formula; case; theory; remark; ¹¹⁵In NMR quadrupolar coupling parameter C_Q [MHz]
melt-quenched amorphous InGaZnO4 (quench rate 3 K/ps); "In atom (bonded to 6 O; 2.61 Å from the defect) at interstitial H (charge +1; as a hydroxyl; nearest metals Zn at 2.4 Å, Zn at 2.5 Å, In at 2.6 Å, Ga at 2.9 Å and In at 3.0 Å)"; LAK on r2SCAN geometries; "such values missed their lab check, which had only other elements; a learned potential made the glass; includes a lasting rearrangement of the glass"; 203